Simulation summary

compound & symmetry & system & theory & surface energy γ [J/m2] \\
\hline
orthorhombic Ag$_2$SiSe$_3$(100) surface & Imm2, #44 & - & r2SCAN meta-GGA & 0.2 \\
rhombohedral Pd$_3$AuBi$_2$Sb$_6$ (palladium gold bismuth antimonide) & R$\bar{3}$, #148 & (3$\bar{2}$$\bar{1}$2) facet & r2SCAN meta-GGA & 0.7 \\